At the r2SCAN+D3(BJ)-ATM level, the (110) surface of SrScAgSSe2 (Cmcm) (7.7 Å film) shows a specific surface energy of 0.75 J/m^2.
According to PET-MAD-S 1.6 (machine-learned potential), the (010) surface plane of Sc6Zn5Sn (Cmmm, orthorhombic) (14.2 Å thick) has a specific surface energy of 1.55 J/m^2.
According to mBEEF, the (100) surface of SrMgPdSi2 (I-4m2) (8.5 Å film) (remark: doubtful: it includes the strain energy of another functional's geometry) has a specific surface energy of 1.04 J/m^2.
At the DFT (PBEsol) level, the (100) surface plane of In3Al2Sb5 (I-4m2, tetragonal) (4.5 Å thick) shows a specific surface energy of 0.44 J/m^2.
At the DFT (PBEsol) level, the (001) surface of RuPS (P21/c) (8.1 Å film) shows a specific surface energy of 1.14 J/m^2.
According to WC, the (11-20) surface plane of AlNbC2 (R-3m, rhombohedral) (7.8 Å thick) (remark: doubtful: it includes the strain energy of another functional's geometry) has a specific surface energy of 3.04 J/m^2.
According to SG4, the (11-20) surface of ZnMoN2 (P63/mmc) (7.2 Å film) (remark: doubtful: it includes the strain energy of another functional's geometry) has a specific surface energy of 2.79 J/m^2.
At the EAM (force field) level, the (100) surface of CoPtPdNi (I-4m2) (5.6 Å film) shows a specific surface energy of 2.09 J/m^2.
According to PET-OMat-S (machine-learned potential), the (11-20) surface of MgPbSSe (P-6m2) (4.0 Å film) has a specific surface energy of 0.13 J/m^2.
According to r2SCAN meta-GGA, the (110) surface plane of CoCuInBi (Pmc21, orthorhombic) (12.9 Å thick) (remark: doubtful: it includes the strain energy of another functional's geometry) has a specific surface energy of 0.69 J/m^2.
At the PET-OMat-S (machine-learned potential) level, the (100) surface plane of Ti4VIr3 (I4/mmm, tetragonal) (8.7 Å thick) shows a specific surface energy of 2.05 J/m^2.
At the PET-OMAD-S (machine-learned potential) level, the (10-10) surface plane of Sc3PdAl3Si2 (P-62m, hexagonal) (22.8 Å thick) shows a specific surface energy of 1.53 J/m^2.